Simulation summary

Within rev-vdW-DF2, Pb2SiGe2C (P3m1) (remark: doubtful: it includes the strain energy of another functional's geometry) is found to have a formation energy of 0.6 eV/atom.
Within r²SCAN, Ba2HfS2Se2 (I4/mmm) is found to have a lattice constant a of 4.952 Å, a lattice constant c of 16.43 Å, a density of 5.563 g/cm³ and a mean distance to the nearest neighbour of 2.756 Å.
Within SevenNet-0 (machine-learned potential), Sr2CaRuO6 (I4/m) is found to have a formation energy of -2.2 eV/atom.
Mg4NbO5 (I4/m) was studied in LDA+SOC, where its density of states within about 0.2 eV of the Fermi level equals 0.518 states/eV per atom.
YTi2InC (P4/mmm) was studied in rev-vdW-DF2, where its formation energy equals -0.5 eV/atom.
Within PET-OMat-S (machine-learned potential), Ru2AlCu (R-3m) is found to have a lowest optical phonon at the zone centre (negative if imaginary) of 78.50 cm⁻¹.
Within HSE, ordered Mg0.4Cd0.6S (R3m) (ε_biax = +0.75% in the (0001) plane) is found to have a calculated band gap of 2.7 eV.
BaMg2Sb2 (P-3m1) was studied in GGA-PBEsol, where its mean lattice thermal conductivity at 300 K equals 6.662 W/(m K), its lattice thermal conductivity across the c axis at 300 K equals 6.792 W/(m K), its lattice thermal conductivity along the c axis at 300 K equals 6.402 W/(m K) and its mean lattice thermal conductivity at 300 K with a single isotope of each element equals 6.789 W/(m K).
In6NP2As3 (P3m1) was studied in GFN1-xTB (tight binding) (remark: without LO-TO splitting), where its highest zone-center phonon frequency equals 441 cm-1.
Within LDA, LiCaSb (P4/nmm) (remark: doubtful) is found to have a mean electron effective mass of 0.19 m_e.
Sc2AsSe (P63/mmc) was studied in HSE, where its calculated band gap equals 0.0 eV.
Within r²SCAN, ordered BeMgSe1.5Te0.5 (R3m) (+2% [1-100] uniaxial strain) (remark: without LO-TO splitting) is found to have a highest zone-center phonon frequency of 549 cm-1.